W3GeSi5 (010) surface (Fmm2), 13.8 Å film by SevenNet-l3i5 (machine-learned potential) -> surface energy 1.69 J/m²
SnSe2 (P6222), (10-11) surface, 10.1 Å film by GGA-PBE (remark: doubtful: the cells may differ in a second way, such as a distortion that only some of them made, so their differences needn't come from the stated change) -> surface energy 0.01 J/m²
B20 BeAu (001) surface, 4.7 Å film by PBE+SOC (remark: doubtful: it includes the strain energy of another functional's geometry) -> surface energy 0.94 J/m²
Pb3SSeTe (11-20) surface (P3m1), 4.3 Å film by GGA-PBE (remark: doubtful: it includes the strain energy of another functional's geometry) -> surface energy 0.17 J/m²
intermetallic Ca2Au2Pb (100) surface (P4/mbm), 11.7 Å film by PET-MAD-S 1.6 (machine-learned potential) -> surface energy 0.82 J/m²
tantalum tungsten nitride (TaW2N3) (P-62c), (10-10) slab, 8.7 Å film by GGA-PBEsol (remark: doubtful: it includes the strain energy of another functional's geometry) -> surface energy 2.49 J/m²
Si2CGe (11-20) surface (R3m), 8.4 Å film by PET-MAD-S 1.6 (machine-learned potential) (remark: doubtful: the cells may differ in a second way, such as a distortion that only some of them made, so their differences needn't come from the stated change) -> surface energy 0.64 J/m²
Mo (molybdenum), (111) slab, 4.5 Å film by BLYP -> surface energy 2.39 J/m²; vs experiment: Mo (Im-3m): mean surface energy 1.96 J/m² (solid-vapor, at the melting point)
Ag (Fm-3m), (111) surface, 21.5 Å film by r²SCAN (remark: doubtful: it includes the strain energy of another functional's geometry) -> surface energy 0.89 J/m²; vs experiment: Ag (Fm-3m): mean surface energy 1.13 J/m² (solid-vapor interface)
HfZrGe2 (Pmmn), (100) surface, 6.0 Å film by optB88-vdW (remark: doubtful: it includes the strain energy of another functional's geometry) -> surface energy 1.71 J/m²
WSiC2 (11-20) surface (R3m), 9.3 Å film by WC (remark: doubtful: it includes the strain energy of another functional's geometry) -> surface energy 2.28 J/m²
ordered Ga0.25Al0.75N (11-20) surface (P3m1), 6.3 Å film by PET-OMat-S (machine-learned potential) -> surface energy 2.07 J/m²
ZnGeN2 (R3m), (11-20) surface, 6.4 Å film by LDA+U (remark: doubtful: it includes the strain energy of another functional's geometry) -> surface energy 1.62 J/m²
titanium iridium oxide (TiIrO4) (I-4m2), (100) slab, 5.8 Å film by GGA-PBE -> surface energy 0.82 J/m²
rock-salt rubidium bromide (110) surface, 14.5 Å film by GGA-PBEsol -> surface energy 0.21 J/m²
CsCl-type FeCo (110) surface, 6.0 Å film by GGA-PBE -> surface energy 2.34 J/m²